According to PBE0-D3(BJ), gaseous Hf(nBu)(NMe2)3 has a μ of 1.32 D, a highest occupied molecular orbital (HOMO) energy of -6.00 eV, a calculated HOMO/LUMO gap, ΔE_H-L of 5.71 eV, a zero-point vibrational energy (ZPVE) of 956.5 kJ/mol, an entropy at 298 K and standard pressure of 653 J/(mol K) and a wavenumber of the strongest IR-active mode in the harmonic approximation of 2968 cm⁻¹.

At the PBE0-D3(BJ)//ωB97X-D3(BJ) level, the gas-phase ion-pair formation e⁻ + WO2H(OiPr) → W(O)H(OiPr)⁺ + O⁻ + e⁻ (remark: not checked against measurements) shows a thermochemical onset at 0 K of 13.47 eV.

According to PBEsol, Zr-substituted rutile TiO₂ (1 Zr_Ti per 8-f.u. cell) ((001)-oriented film under -2% biaxial strain, space group C2/m) (remark: not checked against measurements) has a calculated band gap E_g of 1.98 eV.

According to ωB97M-V//ωB97X-D3(BJ), gaseous As(OMe)2 (name: dimethoxoarsenic) has an As 4p character of the added electron's orbital in the geometry-optimised anion of 90 %, an O 2p character of the added electron's orbital in the geometry-optimised anion of 5 % and an excess-electron orbital RMS radius (optimised anion) of 1.8 angstrom.

According to optB88-vdW//rev-vdW-DF2, the reaction MoCl4(g) + 4 SiH3Cl(g) → MoSi2(s) + 2 SiCl4(g) + 6 H2(g) (remark: this method missed its lab check, putting depositions too far uphill) has a ΔE_elec of reaction of -3.95 eV, a reaction free energy at 200 °C with each gas at 1 bar of -5.01 eV, a reaction free energy at 300 °C with each gas at 1 bar of -5.19 eV and a reaction free energy at 400 °C with each gas at 1 bar of -5.38 eV.

According to RPBE on r²SCAN geometries, aluminum-site hafnium in cubic nickel monoaluminide (NiAl) (space group Pm3̄m) (chemical potentials bounded by the elemental phases or spontaneous vacancy formation, competing compounds not considered) (remark: not checked against measurements) has a dissolution energy of Hf from bulk Hf (Ni-rich) of -0.51 eV and a dissolution energy of Hf from bulk Hf (Al-rich) of 0.53 eV.

According to RPBE, Au solute atom at a CSL interface of Cu(111) and Ru(0001) (1 solute per 0.72 nm², 13:12 surface unit cell match, twist angle 16.1°, Ru strain -2.7% and -2.7%) (remark: the same calculation in r2SCAN missed its lab check; an idealized interface, with no sites tried inside the Ru; the conductor would break within itself first) has a free-surface minus interface segregation energy per solute atom (Rice-Wang, negative = embrittling), with the solute on the Ru fracture surface of -0.10 eV.

At the HSE06 (partly with r²SCAN force constants) + T-matrix and Boltzmann transport level, gallium-site magnesium in gallium antimonide (GaSb) (-1 charge state, 1 × 10²⁰ defects per cm³, excluding phonon scattering by free carriers) (remark: the same calculation in r2SCAN missed its lab check on dopants that give free carriers; the defect's scattering is probably a little low) shows a phonon thermal conductivity at 300 K with mean free paths limited to 20 nm by boundary scattering of 4.08 W m⁻¹ K⁻¹, a phonon thermal conductivity at 300 K with mean free paths limited to 100 nm by boundary scattering of 8.58 W m⁻¹ K⁻¹ and a phonon thermal conductivity at 300 K with mean free paths limited to 1000 nm by boundary scattering of 16.4 W m⁻¹ K⁻¹.